Formula	Space group	System	Functional	Remark	Result
Co3Ni2Si10	I4/mmm	-2.4% biaxial strain in the (110) plane	MACE-MPA-0 (machine-learned potential)	-	volume 12.9 Å³/atom
ordered In0.5Ga0.5N	R-3m, No. 166	at 8 GPa	optB88-vdW	without LO-TO splitting	highest zone-center phonon frequency 573 cm-1
ZrTiS3O	Amm2, No. 38	-	SevenNet-l3i5 (machine-learned potential)	without LO-TO splitting	highest zone-center phonon frequency 572 cm-1
Zn3S2Se	P3m1, No. 156	at 6 GPa	GGA-PBEsol	-	hole mass (harmonic mean over directions) 0.321 m_e
ordered Ca0.5Sr0.5ZrO3	P4/mmm, No. 123	-	SevenNet-l3i5 (machine-learned potential)	-	volume 14.6 Å³/atom
TiHf6C7	R-3m, No. 166	-	GGA-PBE	-	volume 12.2 Å³/atom
Co4YBa2O8	Cmmm, No. 65	-	GGA-PBE	-	density of states within about 0.4 eV of the Fermi level 0.683 states/eV per atom; spin polarisation near the Fermi level -69.37 %; largest spin moment on one atom 1.943 μB
titanium orthosilicate	Cmmm, No. 65	-	MS2	-	hole mass (harmonic mean over directions) 1.833 m_e
SnAuAg2	P3m1, No. 156	+1% biaxial strain in the (0001) plane	RPBE	-	mean Fermi velocity 10.14 10⁵ m/s
SrPbF4	R-3m, No. 166	-	GGA-PBEsol	-	lowest optical phonon at the zone centre (negative if imaginary) 67.34 cm⁻¹; mean electronic relative permittivity 2.835; long-wavelength refractive index (mean over directions) 1.684; birefringence (extraordinary less ordinary index) -0.015
CaO2	I4/mmm	-	DFT-LDA	-	volume 11.3 Å³/atom
1T-SnSe2	P-3m1	at 4 GPa	PET-OMat-S+D3(BJ) (machine-learned potential)	-	lowest optical phonon at the zone centre (negative if imaginary) 149.3 cm⁻¹